{"compound": "Au(111)/Ti3InN(111) junction", "method": "r²SCAN+rVV10", "W_sep [J/m²]": 3.73, "shortest film–substrate distance [angstrom]": 2.77, "Φ(Au) − Φ(Ti3InN) [eV]": 0.560}
{"compound": "Im-3m Fe(111) on P63/mmc InSe(0001)", "method": "r²SCAN+rVV10", "shortest film–substrate distance [angstrom]": 2.47, "interfacial dipole energy [eV]": -0.844}
{"compound": "interface between Nb and Cd2SeTe(001)", "method": "r2SCAN", "interfacial energy [J/m²]": 0.194}
{"compound": "cubic C(111)/Mg3Sb2(10-11) junction", "method": "r²SCAN+rVV10", "shortest film–substrate distance [angstrom]": 2.16}
{"compound": "Cs2P3(001)/AlN(10-10) junction", "method": "r²SCAN+rVV10", "W_sep [J/m²]": 0.263, "shortest film–substrate distance [angstrom]": 3.15, "interfacial dipole energy [eV]": -1.25}
{"compound": "stack of two NbRuTe4 monolayers", "method": "r²SCAN+rVV10", "remark": "this method failed a lab check: work of separation", "work of separation W_sep [J/m²]": 0.375}
{"compound": "RhTe(10-10)/ScAlN2(110) [wurtzite (10-10)]", "method": "r²SCAN+rVV10 with HSE06 band edges", "remark": "this method failed a lab check: a barrier's change between two metals on one substrate", "Φ_Bn [eV]": 2.46, "Φ_Bp [eV]": 1.75}
{"compound": "Sm(0001)/YF3(010) junction", "method": "r²SCAN+rVV10", "remark": "this method failed a lab check: work of separation", "W_sep [J/m²]": 0.859}